Calculated properties

- CHCHCHCHC/Ir(111) adsorption system: r²SCAN+rVV10//rev-vdW-DF2 (remark: the same calculation in rev-vdW-DF2 missed its lab check) formation energy relative to CH4(g) and H2(g) 4.36 eV
- Mo(N(CH3)2)3 adsorbed on Si-terminated tetragonal MoSi2(112) precovered with 14.5 Si per nm², lateral cell area: 1.65 nm²: rev-vdW-DF2 (remark: this method missed its lab check on clean surfaces; the surface itself rearranges; an adsorbed state may be short-lived; the search may have missed a lower arrangement of the layer) E_form using solid Mo and CH4, NH3 and H2 gases as references 4.98 eV, change in adsorbate binding energy from the clean surface (positive = weakened, negative = strengthened) 1.97 eV
- ring-closed C(CH(CH3)2)CH2CH2CH(CH3)CH2CH2 adsorbed on ruthenium (10-15): optB88-vdW//rev-vdW-DF2 (remark: the same calculation in rev-vdW-DF2 missed its lab check) formation energy relative to CH4(g) and H2(g) 5.35 eV
- TiNI3 adsorbed on N/Ti-terminated TiN(100): RPBE//rev-vdW-DF2 (remark: the same calculation in rev-vdW-DF2 missed its lab check) E_form using solid Ti and HI, NH3 and H2 gases as references -4.71 eV
- OH on Mo(110) with 6.2 preadsorbed Br atoms per nm², lateral cell area: 1.12 nm²: optB88-vdW//rev-vdW-DF2 (remark: the same calculation in rev-vdW-DF2 missed its lab check on clean surfaces) formation energy relative to H2O(g) and H2(g) -1.27 eV, change in adsorbate binding energy from the clean surface (positive = weakened, negative = strengthened) 0.20 eV
- interstitial O in amorphous InGaZnO4 (cooled at 270 K/ps), at a site where it rests at charge 0 as a peroxide ion, with O bonded to In at 2.16 Å, In at 2.19 Å, Zn at 2.37 Å, and O bonded to Zn at 1.96 Å, Zn at 2.06 Å, Fermi level at the conduction band minimum, against ½O2: DD-PBE0 (remark: a learned potential made the glass; not checked against measurements, and a related check on crystals missed; one site in one model) energy of formation for charge state 0 0.74 eV, energy of formation for charge state -2 -1.87 eV
- CH3CH2CH2CH2 on the Al/Rh-terminated (110) surface of RhAl: optB88-vdW//rev-vdW-DF2 (remark: the same calculation in rev-vdW-DF2 missed its lab check) formation energy relative to CH4(g) and H2(g) 2.22 eV
- COOH on Rh(111) with 6.0 preadsorbed Cl atoms per nm², lateral cell area: 1.01 nm²: optB88-vdW//rev-vdW-DF2 (remark: the same calculation in rev-vdW-DF2 missed its lab check on clean surfaces) formation energy referenced to gas-phase H2O, CH4 and H2 1.20 eV, change in adsorbate binding energy from the clean surface (positive = weakened, negative = strengthened) 0.11 eV
- CH3C(CH2)CH2 adsorption on Ru/Si-terminated CsCl-type RuSi(110): RPBE//rev-vdW-DF2 (remark: the same calculation in rev-vdW-DF2 missed its lab check) formation energy relative to CH4(g) and H2(g) 4.32 eV
- CHCHCH adsorbed on silicon-terminated CoSi2(111) after deposition of 16.1 at./nm² of silicon, lateral cell area: 1.12 nm²: r²SCAN+rVV10//rev-vdW-DF2 (remark: the same calculation in rev-vdW-DF2 missed its lab check on clean surfaces) formation energy relative to CH4(g) and H2(g) 3.97 eV, change in adsorbate binding energy from the clean surface (positive = weakened, negative = strengthened) 0.54 eV
- Cl_O in amorphous Ga-Zn oxide (Ga:Zn = 1:1), for E_F at the conduction band minimum and ½Cl2 and ½O2 reservoirs, at the oxygen site formerly bound to gallium at 1.83 and 1.84 Å and zinc at 1.98 Å: DD-PBE0 (remark: a learned potential made the glass; not checked against measurements; one site in one model) energy of formation for charge state +1 3.54 eV
- substitutional Cl at the O site in a-InGaZnO with In:Ga:Zn = 10:1:1, at an O site originally bonded to In at 2.08 Å, Zn at 2.09 Å, In at 2.11 Å, In at 2.52 Å, Fermi level at the conduction band minimum, against ½Cl2 and ½O2: DD-PBE0 (remark: a learned potential made the glass; not checked against measurements; one site in one model; may include the glass's own relaxation) energy of formation for charge state +1 1.09 eV
- NbF2 adspecies on the Si termination of NbSi2(10-12): optB88-vdW//rev-vdW-DF2 (remark: the same calculation in rev-vdW-DF2 missed its lab check; the surface itself rearranges) formation energy relative to Nb(s), HF(g) and H2(g) -2.90 eV
- interstitial N2 molecule in amorphous In-Ga-Zn oxide (In:Ga:Zn = 2:1:3), relative to gas-phase N2 with the Fermi level at the bottom of the conduction band, in the configuration beside a void that for defect charge 0 is molecular N2, one nitrogen atom bonded to no metal and the other to zinc at 2.20 Å: DFT-r2SCAN (remark: a learned potential made the glass; not checked against measurements; without dispersion; one site in one model) energy of formation for charge state 0 1.30 eV
- interstitial H near the interface of Al2O3 on 4H-SiC(0001), 4.9 Å into the amorphous Al2O3 from interface 1, the Si face, (0001), of 4H-SiC against Al2O3, bonded to 1 O at charge +1, bonded to 2 Al at charge -1, Fermi level at the VBM of 4H-SiC, against H2 molecules: DFT-HSE06 (remark: one site in one model; its depth differs with its charge; not checked against measurements) formation energy for a defect charge of -1 2.86 eV
- COH on the Co/Si-terminated (100) surface of CoSi: r²SCAN+rVV10//rev-vdW-DF2 (remark: the same calculation in rev-vdW-DF2 missed its lab check; the slab's lower magnetic state isn't used) formation energy referenced to gas-phase CH4, H2O and H2 2.32 eV
- N on O's site in amorphous In-Zn oxide (In:Zn = 1:2), at an O site originally bonded to Zn at 1.92 Å, Zn at 1.99 Å, Zn at 2.06 Å, In at 2.28 Å, Fermi level at the conduction band minimum, against ½N2 and ½O2: DFT-r2SCAN (remark: a learned potential made the glass; not checked against measurements, and a related check on crystals missed; a single hole may be bound too weakly; one site in one model) energy of formation for charge state 0 4.20 eV
- CHCHCCHCH adsorbed on Si-terminated PtSi(011) (axes b < a < c): r²SCAN+rVV10//rev-vdW-DF2 (remark: the same calculation in rev-vdW-DF2 missed its lab check) formation energy relative to CH4(g) and H2(g) 6.17 eV
- N_O in amorphous In-Ga oxide (In:Ga = 3:1), threefold O site in the pristine host with Ga at 1.82 Å and In at 2.23 and 2.24 Å, E_F = E_C, ½N2 and ½O2 as references: DFT-r2SCAN (remark: a learned potential made the glass; not checked against measurements, and a related check on crystals missed; a single hole may be bound too weakly; one site in one model) energy of formation for charge state 0 4.42 eV
- F on O's site in amorphous In-Ga-Zn oxide (In:Ga:Zn = 5:1:6), at an O site originally bonded to Zn at 1.99 Å, In at 2.05 Å, Zn at 2.12 Å, In at 2.31 Å, Fermi level at the conduction band minimum, against ½F2 and ½O2: DFT-HSE06 (remark: a learned potential made the glass; not checked against measurements; one site in one model) energy of formation for charge state +1 -1.42 eV
- O interstitial in amorphous In2O3, peroxide dumbbell when relaxed at charge 0, O–In bonds of 2.13/2.21 Å at one end and 2.18/2.28 Å at the other, ε_F at CBM, vs. ½O2: HISS (remark: a learned potential made the glass; not checked against measurements, and a related check on crystals missed; one site in one model) energy of formation for charge state 0 0.52 eV, energy of formation for charge state -2 -1.01 eV
- hydrogen interstitial defect in amorphous In-Ga-Zn oxide of metal composition In:Ga:Zn = 1:1:4, average over sites, Fermi energy at the conduction band bottom, with respect to ½H2: DD-PBE0 (remark: a learned potential made the glass; not checked against measurements; some of its traps are shallow in r2SCAN, and may ionise in a larger cell) energy of formation for charge state -1 0.18 eV
- O vacancy near the amorphous Al2O3/amorphous InGaZnO4 interface, d = 3.9 Å from interface 2 into a-InGaZnO4, first shell 3 Ga / 1 Zn, E_F = E_V (a-InGaZnO4), μ ref. O2 molecule: HISS (remark: one site in one model; not converged with the cell's size; an unsure charge correction; a lower structure may be missing; not checked against measurements) formation energy for a defect charge of +2 -3.18 eV
- CCC adsorbed on Al-terminated RuAl(100): RPBE//rev-vdW-DF2 (remark: the same calculation in rev-vdW-DF2 missed its lab check) formation energy relative to CH4(g) and H2(g) 7.03 eV
- F on O's site in amorphous In-Zn oxide (In:Zn = 1:5), at an O site originally bonded to Zn at 1.98 Å, Zn at 2.01 Å, In at 2.16 Å, In at 2.23 Å, Fermi level at the conduction band minimum, against ½F2 and ½O2: DFT-r2SCAN (remark: a learned potential made the glass; not checked against measurements; one site in one model) energy of formation for charge state +1 -1.20 eV
- Al(N(CH3)2) adsorbed on Al-terminated Al3Ti(110): RPBE//rev-vdW-DF2 (remark: the same calculation in rev-vdW-DF2 missed its lab check) E_form using solid Al and CH4, NH3 and H2 gases as references 2.01 eV
- O vacancy near the amorphous Al2O3/amorphous InGaZn4O7 interface, z = 0.2 Å into a-InGaZn4O7 (z = 0 at interface 2), bonding neighbors: 1 Al, 1 In, 1 Zn, E_F = 0 at the a-InGaZn4O7 VBM, O2 molecules as chemical potential reference: DFT-HSE06 (remark: one site in one model; not checked against measurements) formation energy for a defect charge of +1 1.68 eV, formation energy for a defect charge of 0 3.77 eV
- CHCHCHCC adsorbed on Al-terminated θ-CuAl2(001): r²SCAN+rVV10//rev-vdW-DF2 (remark: the same calculation in rev-vdW-DF2 missed its lab check) formation energy relative to CH4(g) and H2(g) 6.90 eV
- Ni(111) with adsorbed SiHOC(CH3)(CHC(CH3)(O)): optB88-vdW//rev-vdW-DF2 (remark: the same calculation in rev-vdW-DF2 missed its lab check) formation energy relative to CH4(g), H2O(g), SiH4(g) and H2(g) 2.63 eV
- SiH surface species on an WSi2(112) slab (tetragonal, Si-terminated): rev-vdW-DF2 (remark: this method missed its lab check) formation energy relative to SiH4(g) and H2(g) -0.31 eV
- CH2CC adspecies on the Al termination of Al3Ta(110): r²SCAN+rVV10//rev-vdW-DF2 (remark: the same calculation in rev-vdW-DF2 missed its lab check) formation energy relative to CH4(g) and H2(g) 4.70 eV
- Cu(vtms) adsorbed on Cu(111), vtms: vinyltrimethylsilane, SiC5H12: r²SCAN+rVV10//rev-vdW-DF2 (remark: the same calculation in rev-vdW-DF2 missed its lab check) E_form using solid Cu and CH4, SiH4 and H2 gases as references 2.81 eV